[r²SCAN] beta-Sn in I41/amd, +2% biaxial strain in the (001) plane, other dimensions held: density of states within about 0.2 eV of the Fermi energy = 0.468 states/eV per atom, mean Fermi velocity ⟨vF⟩ = 13.04 10⁵ m/s, ħω_p (directional average) = 8.920 eV, ħω_p,ab = 9.212 eV, ħω_p,c = 8.305 eV, product of resistivity and electron mean free path, averaged over directions = 8.746 10⁻¹⁶ Ω m²